Te substituting for Se in Pb2Cd2S3Se (R-3m) (1 in 4) was studied in DFT (PBEsol), where its ΔE<sub>sub</sub> equals 0.67 eV.
W substituting for Mg in Mg3N2 (Ia-3) (1 in 24) was studied in SevenNet-l3i5 (machine-learned potential), where its ΔE<sub>sub</sub> equals 2.11 eV.
Te substituting for Sb in GaAl5As5Sb (P3m1) (1 in 4) was studied in r2SCAN meta-GGA (remark: doubtful), where its ΔE<sub>sub</sub> equals 0.23 eV.
A molybdenum substitutional on zirconium (MoZr) in monoclinic Al<sub>4</sub>Zr<sub>2</sub>C<sub>5</sub> (C2/m) (sublattice concentration 1/6) was studied in DFT-LDA (remark: doubtful: it includes the strain energy of another functional's geometry), where its ΔE<sub>sub</sub> equals 2.13 eV.
A sulfur substitutional on selenium (SSe) in rhombohedral ordered InTe<sub>0.5</sub>Se<sub>0.5</sub> (R-3m) (sublattice concentration 1/7) was studied in HSE06 hybrid DFT (remark: doubtful: it includes the strain energy of another functional's geometry), where its ΔE<sub>sub</sub> equals 0.25 eV.
An iron substitutional on chromium (FeCr) (site 2 of 2) in monoclinic RbCrCl<sub>3</sub> (C2/c) (sublattice concentration 1/8) was studied in r2SCAN meta-GGA (remark: not the ground state), where its ΔE<sub>sub</sub> equals 0.81 eV.
A europium substitutional on barium (EuBa) in cubic barium disilicide (sublattice concentration 1/8) was studied in SevenNet-0 (machine-learned potential), where its ΔE<sub>sub</sub> equals -0.01 eV.
Within rVV10, a platinum substitutional on arsenic (PtAs) (6-fold site) in alpha-arsenic telluride (sublattice concentration 1/12) is found to have a ΔE<sub>sub</sub> of -0.44 eV.
Within r2SCAN+SOC, an indium substitutional on tungsten (InW) in MoPt2-type WPt<sub>2</sub> (sublattice concentration 1/9) (remark: doubtful: it includes the strain energy of another functional's geometry) is found to have a ΔE<sub>sub</sub> of 0.46 eV.
Within DFT-LDA, a bismuth substitutional on selenium (BiSe) in tetragonal PbB<sub>2</sub>Se<sub>4</sub> (I422) (sublattice concentration 1/16) (remark: doubtful: it includes the strain energy of another functional's geometry) is found to have a ΔE<sub>sub</sub> of 2.54 eV.
A gallium substitutional on boron (GaB) (6-fold site) in hexagonal Ru<sub>2</sub>B<sub>3</sub> (P6<sub>3</sub>/mmc) (sublattice concentration 1/24) was studied in HSE06 hybrid DFT, where its ΔE<sub>sub</sub> equals 2.20 eV.
Within r2SCAN meta-GGA, a sulfur substitutional on selenium (SSe) (site 1 of 2) in rhombohedral Pd<sub>3</sub>CuSe<sub>6</sub> (R3) (sublattice concentration 1/24) is found to have a ΔE<sub>sub</sub> of 0.05 eV.